Calculated properties

With r2SCAN, we obtain for ordered LaZr₀.₅Ti₀.₅Si₀.₅Ge₀.₅ (P222, No. 16) (superlattice with 2/2 periodicity) a volume of 24.2 Å³ per atom. With LDA, we obtain for galena (PbS) a longitudinal speed of sound in a polycrystal of 3.750 km/s, a transverse speed of sound in a polycrystal of 2.103 km/s and an elastic Debye temperature of 238.8 K. As measured, PbS (Fm-3m) has a longitudinal speed of sound of 3460 m/s, or 3.46 km/s (NaCl type), a transverse speed of sound of 1900 m/s, or 1.9 km/s (300 K, ultrasonic pulse-echo) and a Debye temperature of 225 K (cubic NaCl, calorimetric, three-dimensional Debye fit, 50 K to room temperature). Calculations on Co₃Ni (C2/m, No. 12) with PET-OMat-S (machine-learned potential) yield a bulk modulus of 172 GPa. Calculations on Zr₃Pb (P6₃/mmc, No. 194) with r2SCAN-L (remark: doubtful: it includes the strain energy of another functional's geometry) yield a formation energy of -0.16 eV per atom. Calculations on ordered CdSi₀.₅Ge₀.₅N₂ (P222₁, No. 17) (superlattice with 2/2 periodicity) with PET-OMAD-S (machine-learned potential) yield a shear modulus (Hill average) of 75.98 GPa, a Young's modulus (Hill average) of 197.9 GPa, a Poisson's ratio (Hill average) of 0.302, a longitudinal speed of sound in a polycrystal of 6.472 km/s, a transverse speed of sound in a polycrystal of 3.444 km/s and an elastic Debye temperature of 495.4 K. With r2SCAN, we obtain for HfVNi₂Ge₂ (Pmm2, No. 25) (superlattice with 1/1 periodicity) a volume of 14.4 Å³ per atom. With RPA@r2SCAN, we obtain for TlKCdO₂ (I4mm, No. 107) a formation energy of -0.91 eV per atom. With BLYP, we obtain for Ni₄In₃Sn₃ (P2/m, No. 10) (superlattice with 1/1 periodicity) (remark: doubtful: it includes the strain energy of another functional's geometry) a formation energy of 0.07 eV per atom. With PBEsol, we obtain for TaMnFe (Imma, No. 74) a density of states within about 0.4 eV of the Fermi level of 1.407 states/eV per atom. With PBEsol, we obtain for ordered ZrIn₀.₅Ga₀.₅ (Cmmm, No. 65) a reflectance at 589 nm of 48.24 %, a refractive index at 589 nm of 3.124, an extinction coefficient at 589 nm of 2.671, a refractive index at 193 nm of 1.333 and an extinction coefficient at 193 nm of 2.809. With HSE06, we obtain for Mg₂SiAl₂ (P2/m, No. 10) a volume of 17.9 Å³ per atom. Calculations on ordered In₀.₅Ga₀.₅As₀.₅Sb₀.₅ (P222₁, No. 17) with PBEsol yield a formation energy of -0.13 eV per atom. Calculations on CrFeSiGe (P4/nmm, No. 129) (superlattice with 1/1 periodicity) with MS-PBEl (remark: doubtful: it includes the strain energy of another functional's geometry) yield a formation energy of 0.01 eV per atom. With PBEsol, we obtain for ScTiAu₂ (P2/m, No. 10) (superlattice with 2/2 periodicity) a mean distance from Ti to its 12 nearest neighbours of 2.917 Å and a mean distance from Sc to its 12 nearest neighbours of 2.994 Å. With HSE06, we obtain for AlGaTe3 (Pmm2) (2 + 2 superlattice) a calculated band gap of 1.91 eV. Calculations on TmCd₃ (Pm-3m, No. 221) with PBEsol+SOC yield a magnetic moment of 0.28 μB per atom.